Simulation summary

compound; symmetry; case; theory; result
α-H2Mg; P42/mnm, no. 136; -; DFT-r2SCAN; "r2SCAN-BTE phonon thermal conductivity at room temperature, maximised over all directions 47.69 W/(m·K); κ_L(isotopically pure)/κ_L(natural) − 1 (r2SCAN, 300 K) 17.3 %"
B4Os3Re; P-6m2, no. 187; -; DFT-r2SCAN; formation energy -0.27 eV per atom
Be2C4SiW2; R-3m, no. 166; -; DFT-HSE06; volume per atom 8.5 Å3/atom
BBeGaO4; R-3, no. 148; -; r²SCAN, at 300 K with vibrations; phonon-corrected volume V at room temperature from the r2SCAN meta-GGA 9.03 Å3/atom
C7MgSi7; P3m1, no. 156; -; DFT-r2SCAN; incompressibility 203 GPa
Zr3Nb2; R-3m; -; DFT-r2SCAN; formation energy 0.09 eV per atom
AlReSi; P4/nmm, no. 129; temperature: 300, grain: 20; Boltzmann equation in PET-MAD, on a structure that the potential relaxed and DFT didn't; average lattice thermal conductivity at room temperature for a grain size of 20 nm (BTE, machine-learning potential) 6.61 W/(m·K)
BaPbLa2Ga2O8; P21; (101) surface; DFT-r2SCAN; surface energy σ 0.91 J m-2
F6NORuSc; Imm2, no. 44; -; optB86b-vdW; net magnetization 0.00 Bohr magnetons per atom
AgAuCuTe6Y3; P1, no. 1; -; phonons at Γ and the response to a field (r²SCAN); "low-frequency dielectric constant used as input to AMSET 16.8; ħω_po 19 meV"
AsBaSr2; R-3m, no. 166; -; r²SCAN+rVV10; "modulus of rigidity (G) 6 GPa; Young modulus 16 GPa"
AlO4Sb; Cmmm, no. 65; temperature: 300; Boltzmann equation in PET-MAD, on a structure that the potential relaxed and DFT didn't; "orientationally averaged κ_ph at room temperature from the BTE with MLIP force constants 41.83 W/(m·K); κ_L along the highest-κ_L direction (BTE, MLIP, 300 K) 54.26 W/(m·K); κ_L along the lowest-κ direction at room temperature (MLIP, BTE) 27.07 W/(m·K); κ_ph anisotropy ratio (max/min, 300 K, MLFF + BTE) 2.00; MLIP-BTE average κ_lat at room temperature with no isotope scattering 42.24 W/(m·K); average phonon linewidth-to-frequency ratio at room temperature from the Boltzmann transport equation with a machine-learned interatomic potential 0.80 %"